## zirconium pentatelluride (ZrTe5) (Cmcm)
DFT-PBEsol results
remark: doubtful: it includes the strain energy of another functional's geometry
E_f: -0.50 eV/atom

## AlBiSc2O6 (R3)
DFT-PBE results
E_f: -2.72 eV/atom

## TiTaSi4 (F222)
DFT-PBEsol results
remark: doubtful: it includes the strain energy of another functional's geometry
E_f: -0.62 eV/atom

## InAlPSb (P3m1)
DFT-PBE results
E_f: -0.17 eV/atom

## CrCuBr4 (P2/m), sheet, number of layers: 1
vdW-DF2 results
E_f: -0.84 eV/atom

## ordered Sn0.25Ge0.75Te (R3m)
DFT-PBEsol results
E_f: -0.12 eV/atom

## ordered GeSe0.5Te0.5 (Pmc2_1), sheet, number of layers: 1
optB88-vdW results
remark: doubtful: it includes the strain energy of another functional's geometry
E_f: -0.03 eV/atom

## MgZnCdO3 (Cm)
MACE-MPA-0 (machine-learned potential) results
E_f: -1.82 eV/atom

## MoSi2-type ZnTi2 (I4/mmm)
DFT-PBE results
remark: doubtful: it includes the strain energy of another functional's geometry
E_f: -0.14 eV/atom

## Ni2Fe3 (C2/m)
DFT-PBE results
E_f: -0.01 eV/atom

## NiZrSi2 (Pmn2_1)
SevenNet-0 (machine-learned potential) results
E_f: -0.65 eV/atom

## Be2CaGe2 (P4/nmm)
PBE+D3 results
remark: doubtful: it includes the strain energy of another functional's geometry
E_f: -0.28 eV/atom